Compound, Case, Functional, Remark, Result
aluminum diffusion along the Σ11 (113)[1-10] symmetric tilt grain boundary in face-centered cubic rhodium, -, RPBE, the same calculation in r2SCAN missed its lab check, "activation energy including any defect formation (along [1-10]) 2.19 eV; activation energy including any defect formation (along [33-2]) 2.87 eV; activation energy in the easiest direction minus the bulk's -1.02 eV; activation energy in the easiest direction minus the bulk's, plus the segregation energy -1.12 eV"
H diffusion along the Σ7 (321)[-111] symmetric tilt grain boundary in bcc Mo, -, RPBE, the same calculation in r2SCAN missed its lab check, "activation energy including any defect formation (along [-111]) 0.17 eV; activation energy including any defect formation (along [1-45]) 0.94 eV; activation energy in the easiest direction minus the bulk's 0.01 eV; activation energy in the easiest direction minus the bulk's, plus the segregation energy -0.75 eV"
N diffusion along the coincidence interface of Mo(110) with Ru(0001), "matched at 15:16 surface cells, rotated by 24.7°, Ru strained by 3% and 0.9%", RPBE, the same calculation in r2SCAN missed its lab check; an idealized interface, "activation energy including any defect formation (along [-111]) 1.18 eV; activation energy including any defect formation (along [1-12]) 1.18 eV; activation energy in the easiest direction minus the bulk's 0.50 eV; activation energy in the easiest direction minus the bulk's, plus the segregation energy -0.27 eV"
S diffusion along the Σ13 (431)[-111] symmetric tilt grain boundary in fcc Cu, -, RPBE, the same calculation in r2SCAN missed its lab check, activation energy including any defect formation (along [2-57]) 1.17 eV
H diffusion in bulk W, -, RPBE, the same calculation in r2SCAN missed its lab check, activation energy including any defect formation 0.20 eV
Cl diffusion along the coincidence interface of Mo(110) with bcc Ta(110), "coincidence lattice with 9:8 surface cells, θ = 19.5°, ε(Ta) = 1.1%, 1.1%", RPBE, "the same calculation in r2SCAN missed its lab check; an idealized interface; metastable, as the host can rebuild around the defect; the defect probably lies lower away from the interface; an atom of the conductor has entered the other material", "activation energy including any defect formation (along [-111]) 3.69 eV; activation energy including any defect formation (along [1-12]) 3.69 eV; activation energy in the easiest direction minus the bulk's 0.69 eV; activation energy in the easiest direction minus the bulk's, plus the segregation energy -0.89 eV"
H diffusion along the coincidence interface of Rh(111) with TiN(001), "matched at 16:11 surface cells, rotated by 4.3°, TiN strained by 2.4% and -0.8%", RPBE, the same calculation in r2SCAN missed its lab check; an idealized interface, "activation energy including any defect formation (along [-101]) 0.25 eV; activation energy including any defect formation (along [1-21]) 0.25 eV; activation energy in the easiest direction minus the bulk's -0.12 eV; activation energy in the easiest direction minus the bulk's, plus the segregation energy -0.36 eV"
diffusion of Mg along the (10-12)[1-210] symmetric tilt GB in hcp Ru, -, r2SCAN meta-GGA, this method missed its lab check, activation energy including any defect formation (along [1-210]) 3.71 eV; activation energy including any defect formation (along [10-1-1]) 4.17 eV
Mg diffusion along the Σ5 (210)[001] symmetric tilt grain boundary in fcc Ir, -, DFT (PBEsol), the same calculation in r2SCAN missed its lab check, "activation energy including any defect formation (along [001]) 3.20 eV; activation energy including any defect formation (along [1-20]) 3.41 eV; activation energy in the easiest direction minus the bulk's -1.39 eV; activation energy in the easiest direction minus the bulk's, plus the segregation energy -1.98 eV"
Cl diffusion along the coincidence interface of Ru(0001) with Si-terminated 3C-SiC(111), "4:3 heterointerface supercell, azimuthal angle 30°, misfit strain of 1.4% and 1.4% accommodated in SiC", RPBE, the same calculation in r2SCAN missed its lab check; an idealized interface, "activation energy including any defect formation (along [2-1-10]) 2.95 eV; activation energy including any defect formation (along [01-10]) 2.95 eV; activation energy in the easiest direction minus the bulk's -0.87 eV; activation energy in the easiest direction minus the bulk's, plus the segregation energy -2.70 eV"
Si self-diffusion along the Σ3 (111)[1-10] symmetric tilt grain boundary in diamond-cubic Si, charge 0, r2SCAN meta-GGA, "not checked against measurements; a filled level lies in the conduction band, so the defect's own charge may not be the cell's", activation energy including any defect formation (along [1-10]) 4.08 eV; activation energy including any defect formation (along [11-2]) 4.08 eV
diffusive transport of fluorine along the Σ3[1-10](111) symmetric tilt GB in aluminum (fcc), -, DFT (PBEsol), the same calculation in r2SCAN missed its lab check, "activation energy including any defect formation (along [1-10]) 0.59 eV; activation energy including any defect formation (along [11-2]) 0.59 eV; activation energy in the easiest direction minus the bulk's -0.04 eV; activation energy in the easiest direction minus the bulk's, plus the segregation energy -0.10 eV"
W diffusion along the coincidence interface of Ru(0001) with Ti(0001), "coincidence lattice with 16:13 surface cells, θ = 13.9°, ε(Ti) = 2.2%, 2.2%", RPBE, "the same calculation in r2SCAN missed its lab check; an idealized interface; metastable, as the host can rebuild around the defect", "activation energy including any defect formation (along [2-1-10]) 3.36 eV; activation energy including any defect formation (along [01-10]) 3.36 eV; activation energy in the easiest direction minus the bulk's -1.55 eV; activation energy in the easiest direction minus the bulk's, plus the segregation energy -1.66 eV"
N diffusion along the coincidence interface of Ir(111) with N-terminated wurtzite AlN(000-1), "4:3 heterointerface supercell, azimuthal angle 30°, misfit strain of 1% and 1% accommodated in AlN", r2SCAN meta-GGA, this method missed its lab check; an idealized interface, "activation energy including any defect formation (along [-101]) 0.95 eV; activation energy including any defect formation (along [1-21]) 0.95 eV; activation energy in the easiest direction minus the bulk's -1.31 eV; activation energy in the easiest direction minus the bulk's, plus the segregation energy -3.05 eV"
interphase-boundary diffusion of B along coincidence-matched Rh(111)/Al-terminated α-Al2O3(0001), "3:1 heterointerface supercell, azimuthal angle 30°, misfit strain of -2.2% and -2.2% accommodated in Al2O3", r2SCAN meta-GGA, this method missed its lab check; an idealized interface; the cell's two interfaces act on each other across the thin layer, activation energy including any defect formation (along [-101]) 1.27 eV; activation energy including any defect formation (along [1-21]) 1.27 eV
W diffusion along the coincidence interface of Ru(0001) with two sheets of graphene, "13:16 interface supercell, layers twisted by 13.9°, graphene lattice strained -1% and -1%", rev-vdW-DF2, the same calculation in r2SCAN missed its lab check; an idealized interface, "activation energy including any defect formation (along [2-1-10]) 3.66 eV; activation energy including any defect formation (along [01-10]) 3.66 eV; activation energy in the easiest direction minus the bulk's -1.61 eV; activation energy in the easiest direction minus the bulk's, plus the segregation energy -1.97 eV"
diffusive transport of thorium along the Ir(111)/TiN(111) coincidence interface (TiN terminated by Ti), "16:13 heterointerface supercell, azimuthal angle 13.9°, misfit strain of 0.8% and 0.8% accommodated in TiN", RPBE, the same calculation in r2SCAN missed its lab check; an idealized interface, "activation energy including any defect formation (along [-101]) 2.65 eV; activation energy including any defect formation (along [1-21]) 2.65 eV; activation energy in the easiest direction minus the bulk's -0.21 eV; activation energy in the easiest direction minus the bulk's, plus the segregation energy -0.84 eV"
Sn diffusion along the Cu(111)/Si-terminated 3C-SiC(111) coincidence interface, "13:9 heterointerface supercell, azimuthal angle 13.9°, misfit strain of -1.4% and -1.4% accommodated in SiC", DFT (PBEsol), the same calculation in r2SCAN missed its lab check; an idealized interface, "activation energy including any defect formation (along [-101]) 1.71 eV; activation energy including any defect formation (along [1-21]) 1.71 eV; activation energy in the easiest direction minus the bulk's -0.06 eV; activation energy in the easiest direction minus the bulk's, plus the segregation energy -0.26 eV"
C diffusion along the coincidence interface of Ru(0001) with Ta-terminated WC-type TaN(0001), "16:13 heterointerface supercell, azimuthal angle 13.9°, misfit strain of 2.2% and 2.2% accommodated in TaN", DFT (PBEsol), "the same calculation in r2SCAN missed its lab check; an idealized interface; metastable, as the host can rebuild around the defect", "activation energy including any defect formation (along [2-1-10]) 2.81 eV; activation energy including any defect formation (along [01-10]) 2.81 eV; activation energy in the easiest direction minus the bulk's 1.23 eV; activation energy in the easiest direction minus the bulk's, plus the segregation energy -1.03 eV"
N diffusion along the coincidence interface of Mo(110) with N-terminated TiN(111), "14:13 heterointerface supercell, azimuthal angle 0.8°, misfit strain of 0.2% and -2.7% accommodated in TiN", RPBE, the same calculation in r2SCAN missed its lab check; an idealized interface, "activation energy including any defect formation (along [-111]) 1.94 eV; activation energy including any defect formation (along [1-12]) 1.94 eV; activation energy in the easiest direction minus the bulk's 1.26 eV; activation energy in the easiest direction minus the bulk's, plus the segregation energy -0.34 eV"
Ru diffusion along the coincidence interface between Rh (111) and the (0001) face of β-Si3N4, "25:3 heterointerface supercell, azimuthal angle 30°, misfit strain of 2% and 2% accommodated in Si3N4", DFT (PBEsol), the same calculation in r2SCAN missed its lab check; an idealized interface, activation energy including any defect formation (along [-101]) 3.35 eV; activation energy including any defect formation (along [1-21]) 3.35 eV
B diffusion along the coincidence interface between Cu (111) and the (0001) face of β-Si3N4, "9:1 heterointerface supercell, azimuthal angle 0°, misfit strain of -0.3% and -0.3% accommodated in Si3N4", r2SCAN meta-GGA, this method missed its lab check; an idealized interface; a path might leave an antisite behind, "activation energy including any defect formation (along [-101]) 1.17 eV; activation energy including any defect formation (along [1-21]) 1.17 eV; activation energy in the easiest direction minus the bulk's 0.21 eV; activation energy in the easiest direction minus the bulk's, plus the segregation energy -0.80 eV"